DFT results

compound, symmetry, system, functional, remark, surface energy σ [J m⁻²]
Rb8KNa15Sb8Se32, I-4, (101) face, DFT-r2SCAN, -, 0.25
Ta4AlC3, P6_3/mmc, (10-10) face, DFT-PBEsol, -, 2.37
ZnRhB4C16N16, C2/m, (10-1) surface, r²SCAN+rVV10, -, 0.25
N6SO2, C2/c, (001) face, r²SCAN+rVV10, -, 0.11
CuAu3, Pm-3m, (110) face, DFT-r2SCAN, -, 1.11
ZrCu8Cd3, R3m, (01-12) surface, DFT-r2SCAN, -, 1.46
Rb2SrBr4, Pbam, (101) surface, r²SCAN+rVV10, -, 0.29
AgInAl4Se8, C2, (111) face, DFT-r2SCAN, may be polar, 0.50
AcAu4Zn6, P-6m2, (10-10) face, DFT-r2SCAN, -, 1.03
Th3Pd2Si4, C2/m, (001) face, DFT-r2SCAN, -, 1.42
Ti6GaSi, P-6m2, (30-31) face, DFT-r2SCAN, -, 2.10
CaTa11N12, R32, (21-31) face, DFT-r2SCAN, -, 2.48